Simulation summary

When Cd substituting for Al in HfGaAl2 in I4/mmm (1 in 18) is calculated with optPBE-vdW (remark: doubtful: it includes the strain energy of another functional's geometry), the substitution energy is 0.97 eV.

When a neutral Zn-on-Hg antisite (site 2 of 3) in Hg3Zn3Se2Te4 in Pmm2 (24-atom cell, from the pure elements) is calculated with DFT-PBEsol, the defect formation enthalpy ΔH<sub>f</sub> is -0.65 eV.

When a (10-10) film of Br<sub>3</sub>RbV (t ≈ 13 Å, outermost Rb atoms replaced with Cs) is calculated with DFT-PBEsol, the maximum atom-resolved spin moment is 2.589 μ_B.

We ran DFT-PBEsol on Sc5RuPd4 in P4/mmm and found that its bulk modulus B is 131 GPa.

When a neutral missing Ni atom (V<sub>Ni</sub>) (next to 4 Fe and 8 Ni) in tetragonal FeNi<sub>5</sub>Pd<sub>2</sub> in I4/mmm, No. 139 (32 atoms per supercell) is calculated with DFT-r2SCAN, the mean outward displacement of first-shell atoms from the defect site is -0.037 Å and the largest atomic shift in the host crystal is 0.063 Å.

When the (110) surface of HgSb2 in I41/amd (10.3 Å film) is calculated with DFT (LDA) (remark: doubtful), the DOS within ~0.2 eV of E<sub>F</sub> is 0.444 states/eV per atom.

We ran DFT-r2SCAN on rhombohedral CoCu<sub>2</sub>Ni in R-3m, No. 166 and found that its DOS within ~0.2 eV of E<sub>F</sub> is 0.595 states/eV per atom, its ⟨v<sub>F</sub>⟩ is 4.452 10⁵ m/s, its spin polarization P close to the Fermi level is -40.27 % and its maximum atom-resolved spin moment is 1.869 μ_B.

When orthorhombic B<sub>4</sub>Fe<sub>2</sub>Mn<sub>3</sub>W in Amm2, No. 38 is calculated with SevenNet-l3i5 (machine-learned potential), the bulk modulus B is 255 GPa.

When Hg2Zn3S4Se in Cm is calculated with Stillinger-Weber (force field), the Hill shear modulus is 25.14 GPa, the Young's modulus (Voigt–Reuss–Hill average) is 67.73 GPa, the Hill-averaged Poisson ratio is 0.347, the longitudinal wave speed c<sub>L</sub> in a polycrystal is 4.249 km/s, the transverse sound velocity v<sub>t</sub> of the polycrystalline aggregate is 2.056 km/s and the Debye temperature from elastic constants is 243.8 K.

We ran DFT-PBEsol on a neutral missing Si atom (V<sub>Si</sub>) (site 5 of 5) in gamma-Ni<sub>31</sub>Si<sub>12</sub> (43 atoms per supercell) and found that its DOS within ~0.4 eV of E<sub>F</sub> is 0.759 states/eV per atom.

We ran DD-PBE0 on As on the Si site (As<sub>Si</sub>) (site 1 of 2) in keatite (O<sub>2</sub>Si) (site fraction 1/12) and found that its theoretical energy of the lowest unoccupied state relative to the highest occupied state is 5.257 eV, its total spin moment per cell is 1 μ_B and its maximum atom-resolved spin moment is 0.242 μ_B.

When Mg on the Ta site (Mg<sub>Ta</sub>) (site 3 of 3) in 4H(a)-Se<sub>2</sub>Ta (site fraction 1/16) is calculated with rVV10, the substitution energy is 1.14 eV.

When the (010) surface of monoclinic Ca<sub>5</sub>O<sub>6</sub>Zn in C2/m, No. 12 (slab thickness = 10.0 Å) is calculated with HISS, the electron affinity (EA) is 0.98 eV.

We ran DFT-HSE06 on the (001) surface of monoclinic Pb<sub>4</sub>S<sub>3</sub>Se in P2<sub>1</sub>/m, No. 11 (slab thickness = 11.9 Å) and found that its theoretical min. direct gap is 1.803 eV.

When Ti on the Y site (Ti<sub>Y</sub>) in orthorhombic GaIrY in Pnma, No. 62 (site fraction 1/8) is calculated with r2SCAN+SOC (remark: doubtful: it includes the strain energy of another functional's geometry), the substitution energy is 1.01 eV.

When a (100) film of IrLaSn<sub>3</sub> (roughly 10 angstroms thick, using the ordered phase's crystallographic axes, outermost tin atoms replaced by cadmium) is calculated with BLYP, the theoretical bandgap is 0.00 eV.

We ran B3LYP on FrK2As in Fm-3m and found that its theoretical widest band gap in the vicinity of the Fermi level is 1.245 eV and its theoretical energy of the lowest unoccupied state relative to the highest occupied state is 1.245 eV.

We ran r2SCAN+rVV10 on a sheet of monoclinic AlMnTe<sub>4</sub> in P2/m, No. 10 (2L) and found that its spin polarization P close to the Fermi level is 6.12 % and its maximum atom-resolved spin moment is 3.485 μ_B.

When Ba on the Sr site (Ba<sub>Sr</sub>) in tetragonal As<sub>2</sub>CoRuSr in I-4m2, No. 119 (site fraction 1/5) is calculated with r2SCAN+SOC, the DOS within ~0.4 eV of E<sub>F</sub> is 0.423 states/eV per atom.

When the (10-11) surface of TiMo2 in P-3m1 (8.9 Å film) is calculated with PET-MAD-S 1.6 (machine-learned potential), the surface energy γ is 2.92 J/m2.

When I substituting for Te (next to 3 Mo) in WMoTe4 in P-6m2 (1 in 16) is calculated with r2SCAN+rVV10, the substitution energy is 0.82 eV.

We ran DFT-HSE06 on tetragonal InPd<sub>4</sub>Y<sub>5</sub> in P4/mmm, No. 123 and found that its theoretical bandgap is 0.00 eV.

When fluorite-type CoSi<sub>2</sub> in Fm-3m, No. 225 is calculated with PBEsol+DMFT, the largest screened d-shell local moment in the paramagnetic phase is 0.016 μ_B and the instantaneous d-shell moment (maximum over sites) is 1.274 μ_B.

When a neutral Cu-on-Ti antisite in TiFeCuAl in F-43m (32-atom cell) is calculated with DFT-HSE06, the DOS within ~0.4 eV of E<sub>F</sub> is 0.320 states/eV per atom, the spin polarization P close to the Fermi level is 2.52 %, the total spin moment per cell is 13.41 μ_B and the maximum atom-resolved spin moment is 2.689 μ_B.